[r2SCAN] LaZrNO2 (Pmma): formation energy = -2.98 eV/atom
[PET-OMat-S (machine-learned potential)] LiGe2As3 (Imm2, #44): formation energy = -0.15 eV/atom
[PBEsol] Hf2FeSi (Cmcm, #63): formation energy = -0.62 eV/atom
[vdW-DF-cx] Au4Ag2Sn3 (C2/m, #12) (remark: doubtful: it relaxed to a cell whose proportions differ from the given one's by over 8%): formation energy = -0.05 eV/atom
[LDA] Cs5CuAs2 (R-3m, #166) (remark: doubtful: it includes the strain energy of another functional's geometry): formation energy = -0.35 eV/atom
[LDA] Y4Li2InGa (R-3m, #166) (remark: doubtful: it includes the strain energy of another functional's geometry): formation energy = -0.35 eV/atom
[r2SCAN] Cr2Os (Fd-3m, #227): formation energy = 0.18 eV/atom
[r2SCAN] AlTeS (P21/c, #14): formation energy = -0.73 eV/atom
[PBEsol] Fe9Se8 (Fm-3m) (remark: doubtful): formation energy = -0.22 eV/atom
[r2SCAN] Mg4SSe2Te (C222), C222 order: formation energy = -1.39 eV/atom
[MS-B86bl] CuZrP2 (P4/nmm): formation energy = -0.78 eV/atom
[MACE-MPA-0 (machine-learned potential)] W4C3 (R-3m): formation energy = 0.11 eV/atom
[r2SCAN] Sc5Zn4Al (P4/mmm, #123): formation energy = -0.44 eV/atom
[SevenNet-0 (machine-learned potential)] BeHg3Te4 (I-42m): formation energy = -0.23 eV/atom
[r2SCAN] TaSi6C3Ge4 (R3m): formation energy = 0.30 eV/atom
[LDA] Ca4Au4Si3Ge (R3, #146): formation energy = -0.66 eV/atom